Simulation summary

formula & space group & method & remark & result \\
\hline
Zn2Sn2Sb3As & C2, #5 & HSE06 + SOC & - & undoped conductivity over relaxation time (third, 300 K) 0.00051 ×10¹⁸ per Ω m s; undoped conductivity over relaxation time (third, 600 K) 0.047 ×10¹⁸ per Ω m s; undoped conductivity over relaxation time (third, 900 K) 0.31 ×10¹⁸ per Ω m s \\
Zr2TiPd4As4 & Pm, #6 & r²SCAN + SOC & The undoped crystal's own electrons and holes change the coefficient by 10 μV/K or more up to 10²⁰ per cm³ at 300 K, up to 10²¹ at 600 K and up to 10²¹ at 900 K, and the second set's often at heavier doping and lower temperature too. Those values, of which some even have their sign reversed, hang on the overlap, and on giving electrons and holes the same relaxation time. r2SCAN can close a real gap. HSE06 gives these bands no gap & undoped conductivity over relaxation time (third, 300 K) 15 ×10¹⁸ per Ω m s; undoped conductivity over relaxation time (third, 600 K) 17 ×10¹⁸ per Ω m s; undoped conductivity over relaxation time (third, 900 K) 18 ×10¹⁸ per Ω m s \\
AuGaO2 & R-3m, #166 & HSE06 + SOC & - & undoped conductivity over relaxation time (a, 600 K) 0.00092 ×10¹⁸ per Ω m s; undoped conductivity over relaxation time (a, 900 K) 0.035 ×10¹⁸ per Ω m s; undoped conductivity over relaxation time (c, 600 K) 0.00077 ×10¹⁸ per Ω m s; undoped conductivity over relaxation time (c, 900 K) 0.031 ×10¹⁸ per Ω m s \\
Be2GeSiP4 & I-4 & r²SCAN + SOC & - & undoped conductivity over relaxation time (600 K) 0.00014 ×10¹⁸ per Ω m s; undoped conductivity over relaxation time (900 K) 0.0091 ×10¹⁸ per Ω m s \\
Cu2O & Pn-3m & HSE06 + SOC & - & undoped conductivity over relaxation time (900 K) 3.4e-05 ×10¹⁸ per Ω m s \\
BaAu2SnSe3S & P1 & HSE06 + SOC & - & undoped conductivity over relaxation time (best conducting, 600 K) 1.4e-05 ×10¹⁸ per Ω m s; undoped conductivity over relaxation time (best conducting, 900 K) 0.0020 ×10¹⁸ per Ω m s; undoped conductivity over relaxation time (second, 600 K) 1e-05 ×10¹⁸ per Ω m s; undoped conductivity over relaxation time (second, 900 K) 0.0013 ×10¹⁸ per Ω m s; undoped conductivity over relaxation time (third, 600 K) 1e-05 ×10¹⁸ per Ω m s; undoped conductivity over relaxation time (third, 900 K) 0.0013 ×10¹⁸ per Ω m s \\
TiMo2Se4S2 & P3m1, #156 & HSE06 + SOC & - & undoped conductivity over relaxation time (a, 300 K) 1.7 ×10¹⁸ per Ω m s; undoped conductivity over relaxation time (a, 600 K) 5.6 ×10¹⁸ per Ω m s; undoped conductivity over relaxation time (a, 900 K) 10 ×10¹⁸ per Ω m s \\
Sr4SbPO & I4mm, #107 & r²SCAN + SOC & - & undoped conductivity over relaxation time (900 K) 0.0010 ×10¹⁸ per Ω m s \\